DFT results

- aqueous cleavage of the Hf-O bond of Hf(OH)3-OZr(OH)3 (a cluster model of doped or mixed HfO2) by acid hydrolysis with H3O⁺, 3 additional explicit water molecules, 1 M etchant, hydrolysis: B3LYP-D4/C-PCM (remark: this method missed its lab check; the metal has fewer neighbors than in many solids, so may react far more easily than its film; the metal may hold too few waters; ωB97M-V's barriers on metals are below measured ones; forms with a further bridge, which can be much lower, were left out) ΔG at 25 °C from the lower to the upper of the two points defining the ωB97M-V barrier 48.0 kJ/mol
- oxygen vacancy in 5:1:3 amorphous In-Ga-Zn oxide (In:Ga:Zn cation ratio), simulation cell of 168 atoms, sample ID 3, Fermi level at the conduction band bottom, energies vs. ½O2: HSE06 (relaxed in HSE06) (remark: a learned potential made the glass; not checked against measurements) E_form (q = +2, most stable site) 1.49 eV, E_form (q = 0, most stable site) 2.67 eV